* low-density amorphous InGaZnO4 (4.75 g/cm³), O atom (bonded to 2 Ga and 1 Zn; 3.00 Å from the defect) at an O vacancy (charge +2; the missing O was bonded to 1 In, 1 Ga and 1 Zn; nearest metals Zn at 1.7 Å, In at 2.3 Å, Ga at 2.3 Å, Ga at 3.3 Å and Zn at 3.5 Å): r2SCAN (remark: not checked against measurements; a learned potential made the glass; without the cell's charged background, about 0.2 eV higher per unit of positive charge; with the core hole its sign may differ) initial-state O 1s binding-energy shift (relative to its element's mean in the defect-free film) 0.29 eV, initial-state O 1s binding-energy shift (relative to the same atom without the defect) 0.03 eV
* amorphous In-Ga-Zn-O (In:Ga:Zn = 1:1:2), O atom (bonded to 1 In and 3 Zn; 3.78 Å from the defect) at an O vacancy (charge +2; the missing O was bonded to 1 Ga and 2 Zn; nearest metals Zn at 1.9 Å, Zn at 2.1 Å, Ga at 2.6 Å, Ga at 3.1 Å and Zn at 3.2 Å): r2SCAN (remark: not checked against measurements; a learned potential made the glass; without the cell's charged background, about 0.2 eV higher per unit of positive charge; with the core hole its sign may differ) initial-state O 1s binding-energy shift (relative to its element's mean in the defect-free film) -0.29 eV, initial-state O 1s binding-energy shift (relative to the same atom without the defect) -0.08 eV
* amorphous In-Zn oxide (In:Zn = 1:5), O atom (of a hydroxyl; neighbours Zn at 2.07 Å (which has 4 O), Zn at 2.08 Å (4 O), In at 2.30 Å (5 O); H at 0.973 Å; 0.97 Å from the defect) at an O vacancy holding two H (charge +2; as one H on metal and a hydroxyl; the missing O was bonded to 3 In; nearest metals In at 2.1 Å, In at 2.2 Å, In at 2.9 Å, Zn at 3.5 Å and In at 3.6 Å): r2SCAN (remark: not checked against measurements; a learned potential made the glass; without the cell's charged background, about 0.2 eV higher per unit of positive charge; with the core hole its sign may differ) initial-state O 1s binding-energy shift (relative to its element's mean in the defect-free film) 1.13 eV, initial-state O 1s binding-energy shift (relative to the same atom without the defect) 1.63 eV
* amorphous In-Ga-Zn-O (In:Ga:Zn = 10:1:1), O atom (neighbours In at 2.07 Å (which has 5 O), In at 2.12 Å (5 O), In at 2.16 Å (5 O); 2.6 Å from the defect) at an O vacancy (charge +2; the missing O was bonded to 3 In and 1 Zn; nearest metals Zn at 2.3 Å, In at 2.3 Å, In at 2.4 Å, In at 2.7 Å and Zn at 3.1 Å): r2SCAN (remark: not checked against measurements; a learned potential made the glass; without the cell's charged background, about 0.2 eV higher per unit of positive charge; with the core hole its sign may differ) initial-state O 1s binding-energy shift (relative to its element's mean in the defect-free film) 0.54 eV, initial-state O 1s binding-energy shift (relative to the same atom without the defect) 0.69 eV
* bilayer of a-HfO2 on top of a-InGa3Zn2O8, model's only O atom bonded to three In and one Ga in the amorphous InGa3Zn2O8 in a stack: PBEsol on HSE06 geometries (remark: atoms' shifts narrowly missed their lab check; one small model of the interface) initial-state O 1s binding-energy shift (relative to the mean line inside the amorphous InGa3Zn2O8) -0.21 eV
* amorphous In-Ga-Zn-O (In:Ga:Zn = 4:2:3), O atom (bonded to 3 In; 3.10 Å from the defect) at an O vacancy holding two H (charge 0; as two H on metals; the missing O was bonded to 3 In; nearest metals In at 1.9 Å, In at 2.2 Å, In at 2.3 Å, Zn at 2.9 Å and Zn at 3.2 Å): r2SCAN (remark: not checked against measurements; a learned potential made the glass; with the core hole its sign may differ) initial-state O 1s binding-energy shift (relative to its element's mean in the defect-free film) -0.42 eV, initial-state O 1s binding-energy shift (relative to the same atom without the defect) 0.06 eV
* amorphous In-Ga-Zn-O (In:Ga:Zn = 3:1:2), O atom (bonded to 1 In, 1 Ga and 2 Zn; 2.37 Å from the defect) at an O vacancy (charge 0; the missing O was bonded to 3 In and 1 Zn; nearest metals Zn at 1.6 Å, In at 1.9 Å, In at 2.5 Å, In at 2.9 Å and In at 3.1 Å): r2SCAN (remark: not checked against measurements; a learned potential made the glass; it may ionize in a larger cell; with the core hole its sign may differ) initial-state O 1s binding-energy shift (relative to its element's mean in the defect-free film) 0.63 eV, initial-state O 1s binding-energy shift (relative to the same atom without the defect) 0.14 eV
* amorphous In-Ga-Zn-O (In:Ga:Zn = 1:3:2), O atom (bonded to 2 Ga and 1 Zn; 2.56 Å from the defect) at an O vacancy holding two H (charge +2; as one H on metal and a hydroxyl; the missing O was bonded to 2 In, 1 Ga and 1 Zn; nearest metals Ga at 1.7 Å, In at 2.2 Å, Zn at 2.6 Å, In at 2.7 Å and Ga at 3.7 Å): r2SCAN (remark: not checked against measurements; a learned potential made the glass; without the cell's charged background, about 0.2 eV higher per unit of positive charge; with the core hole its sign may differ) initial-state O 1s binding-energy shift (relative to its element's mean in the defect-free film) -0.15 eV, initial-state O 1s binding-energy shift (relative to the same atom without the defect) 0.23 eV
* amorphous In-Ga-Zn-O (In:Ga:Zn = 2:1:2), O atom (bonded to 1 In and 2 Ga; 3.10 Å from the defect) at interstitial H (charge -1; as H on metal; nearest metals Ga at 1.7 Å, In at 1.9 Å, In at 3.0 Å, Ga at 3.0 Å and In at 3.2 Å): r2SCAN (remark: not checked against measurements; a learned potential made the glass; usually not the lowest form at this charge; without the cell's charged background, about 0.2 eV higher per unit of positive charge; with the core hole its sign may differ) initial-state O 1s binding-energy shift (relative to its element's mean in the defect-free film) -0.09 eV, initial-state O 1s binding-energy shift (relative to the same atom without the defect) 0.30 eV
* amorphous gallium-zinc oxide (2:1 Ga:Zn), O atom (bonded to 2 Ga and 2 Zn; 2.65 Å from the defect) at interstitial H (charge -1; as H on metal; nearest metals Zn at 1.7 Å, Zn at 1.8 Å, Zn at 1.9 Å, Ga at 3.1 Å and Ga at 3.5 Å): r2SCAN (remark: not checked against measurements; a learned potential made the glass; usually not the lowest form at this charge; includes a lasting rearrangement of the glass; without the cell's charged background, about 0.2 eV higher per unit of positive charge; with the core hole its sign may differ) initial-state O 1s binding-energy shift (relative to its element's mean in the defect-free film) 0.07 eV, initial-state O 1s binding-energy shift (relative to the same atom without the defect) 0.01 eV
* amorphous indium-gallium oxide (1:1 In:Ga), O atom (bonded to 1 In and 2 Ga; 2.91 Å from the defect) at an O vacancy holding one H (charge -1; as H on metal; the missing O was bonded to 2 In and 1 Ga; nearest metals In at 1.8 Å, In at 2.1 Å, Ga at 2.1 Å, In at 3.7 Å and Ga at 3.7 Å): r2SCAN (remark: not checked against measurements; a learned potential made the glass; metals trap two of the electrons, and in HSE06 such forms are almost never as stable as charge +1; without the cell's charged background, about 0.2 eV higher per unit of positive charge; with the core hole its sign may differ) initial-state O 1s binding-energy shift (relative to its element's mean in the defect-free film) 0.03 eV, initial-state O 1s binding-energy shift (relative to the same atom without the defect) -0.02 eV
* amorphous In-Ga-Zn-O (In:Ga:Zn = 2:1:1), O atom (bonded to 2 In and 1 Ga; 2.16 Å from the defect) at interstitial H (charge +1; as a hydroxyl; nearest metals Zn at 2.6 Å, In at 2.6 Å, In at 2.6 Å, Zn at 3.0 Å and Ga at 3.0 Å): r2SCAN (remark: not checked against measurements; a learned potential made the glass; without the cell's charged background, about 0.2 eV higher per unit of positive charge; with the core hole its sign may differ) initial-state O 1s binding-energy shift (relative to its element's mean in the defect-free film) 0.02 eV, initial-state O 1s binding-energy shift (relative to the same atom without the defect) 0.24 eV
* amorphous In-Ga-Zn-O (In:Ga:Zn = 2:2:1), O atom (of a hydroxyl; neighbours Zn at 2.04 Å (which has 5 O), In at 2.23 Å (6 O), In at 2.38 Å (7 O); H at 0.970 Å; 0.97 Å from the defect) at interstitial H (charge +1; as a hydroxyl; nearest metals In at 2.5 Å, In at 2.7 Å, In at 2.7 Å, In at 2.7 Å and Zn at 2.7 Å): r2SCAN (remark: not checked against measurements; a learned potential made the glass; includes a lasting rearrangement of the glass; without the cell's charged background, about 0.2 eV higher per unit of positive charge; with the core hole its sign may differ) initial-state O 1s binding-energy shift (relative to its element's mean in the defect-free film) 0.50 eV, initial-state O 1s binding-energy shift (relative to the same atom without the defect) 1.19 eV
* amorphous indium-gallium oxide (3:1 In:Ga), O atom (bonded to 2 In and 1 Ga; to 3 In and 1 Ga without the defect; 2.74 Å from the defect) at interstitial H (charge -1; as a hydroxyl; nearest metals Ga at 2.4 Å, Ga at 2.5 Å, In at 2.7 Å, Ga at 2.8 Å and In at 3.0 Å): r2SCAN (remark: not checked against measurements; a learned potential made the glass; it may ionize in a larger cell; metals trap two of the electrons, and in HSE06 such forms are almost never as stable as charge +1; includes a lasting rearrangement of the glass; without the cell's charged background, about 0.2 eV higher per unit of positive charge; with the core hole its sign may differ) initial-state O 1s binding-energy shift (relative to its element's mean in the defect-free film) 0.08 eV, initial-state O 1s binding-energy shift (relative to the same atom without the defect) -0.33 eV
* amorphous indium-zinc oxide (1:3 In:Zn), O atom (bonded to 1 In and 3 Zn; 3.58 Å from the defect) at interstitial H (charge +1; as a hydroxyl; nearest metals Zn at 2.4 Å, Zn at 2.4 Å, Zn at 2.4 Å, In at 2.5 Å and In at 2.7 Å): r2SCAN (remark: not checked against measurements; a learned potential made the glass; without the cell's charged background, about 0.2 eV higher per unit of positive charge; with the core hole its sign may differ) initial-state O 1s binding-energy shift (relative to its element's mean in the defect-free film) -0.26 eV, initial-state O 1s binding-energy shift (relative to the same atom without the defect) 0.17 eV
* amorphous In-Ga-Zn-O (In:Ga:Zn = 3:1:1), O atom (bonded to 2 In and 2 Zn; 3.27 Å from the defect) at interstitial H (charge +1; as a hydroxyl; nearest metals Ga at 2.4 Å, Zn at 2.7 Å, Zn at 2.8 Å, Zn at 2.9 Å and Ga at 3.0 Å): r2SCAN (remark: not checked against measurements; a learned potential made the glass; without the cell's charged background, about 0.2 eV higher per unit of positive charge; with the core hole its sign may differ) initial-state O 1s binding-energy shift (relative to its element's mean in the defect-free film) 0.82 eV, initial-state O 1s binding-energy shift (relative to the same atom without the defect) 0.28 eV
* amorphous In-Ga-Zn-O (In:Ga:Zn = 5:1:3), O atom (bonded to 1 In and 2 Zn; to 1 In and 3 Zn without the defect; 3.22 Å from the defect) at an O vacancy holding one H (charge -1; as H on metal; the missing O was bonded to 1 Ga and 2 Zn; nearest metals In at 1.6 Å, In at 1.8 Å, Zn at 1.9 Å, Zn at 3.5 Å and In at 3.6 Å): r2SCAN (remark: not checked against measurements; a learned potential made the glass; it may ionize in a larger cell; metals trap two of the electrons, and in HSE06 such forms are almost never as stable as charge +1; without the cell's charged background, about 0.2 eV higher per unit of positive charge; with the core hole its sign may differ) initial-state O 1s binding-energy shift (relative to its element's mean in the defect-free film) -0.38 eV, initial-state O 1s binding-energy shift (relative to the same atom without the defect) -0.21 eV
* amorphous indium-zinc oxide (1:1 In:Zn), O atom (bonded to 2 In and 2 Zn; 2.79 Å from the defect) at interstitial H (charge -1; as H on metal; nearest metals Zn at 1.6 Å, Zn at 1.8 Å, In at 2.6 Å, In at 2.8 Å and Zn at 3.2 Å): r2SCAN (remark: not checked against measurements; a learned potential made the glass; usually not the lowest form at this charge; includes a lasting rearrangement of the glass; without the cell's charged background, about 0.2 eV higher per unit of positive charge; with the core hole its sign may differ) initial-state O 1s binding-energy shift (relative to its element's mean in the defect-free film) -0.31 eV, initial-state O 1s binding-energy shift (relative to the same atom without the defect) 0.14 eV
* amorphous In-Ga-Zn-O (In:Ga:Zn = 1:3:6), O atom (bonded to 2 Ga and 2 Zn; 3.08 Å from the defect) at an O vacancy (charge 0; the missing O was bonded to 1 In, 1 Ga and 1 Zn; nearest metals Ga at 1.7 Å, In at 1.8 Å, Zn at 2.5 Å, Zn at 3.3 Å and Zn at 3.5 Å): r2SCAN (remark: not checked against measurements; a learned potential made the glass; with the core hole its sign may differ) initial-state O 1s binding-energy shift (relative to its element's mean in the defect-free film) 0.29 eV, initial-state O 1s binding-energy shift (relative to the same atom without the defect) -0.17 eV
* amorphous In-Ga-Zn-O (In:Ga:Zn = 3:2:1), O atom (bonded to 1 In and 2 Ga; 2.53 Å from the defect) at an O vacancy holding one H (charge -1; as H on metal; the missing O was bonded to 2 In and 2 Ga; nearest metals In at 2.0 Å, In at 2.3 Å, Ga at 2.3 Å, Ga at 2.3 Å and In at 2.9 Å): r2SCAN (remark: not checked against measurements; a learned potential made the glass; it may ionize in a larger cell; metals trap two of the electrons, and in HSE06 such forms are almost never as stable as charge +1; without the cell's charged background, about 0.2 eV higher per unit of positive charge; with the core hole its sign may differ) initial-state O 1s binding-energy shift (relative to its element's mean in the defect-free film) -0.22 eV, initial-state O 1s binding-energy shift (relative to the same atom without the defect) -0.08 eV
* amorphous In-Ga-Zn-O (In:Ga:Zn = 4:1:1), O atom (bonded to 2 In and 1 Ga; to 3 In and 1 Ga without the defect; 1.68 Å from the defect) at interstitial H (charge -1; as a hydroxyl; nearest metals Ga at 2.5 Å, In at 2.6 Å, In at 2.7 Å, Ga at 2.8 Å and In at 3.1 Å): r2SCAN (remark: not checked against measurements; a learned potential made the glass; metals trap two of the electrons, and in HSE06 such forms are almost never as stable as charge +1; includes a lasting rearrangement of the glass; without the cell's charged background, about 0.2 eV higher per unit of positive charge; with the core hole its sign may differ) initial-state O 1s binding-energy shift (relative to its element's mean in the defect-free film) -0.13 eV, initial-state O 1s binding-energy shift (relative to the same atom without the defect) -0.11 eV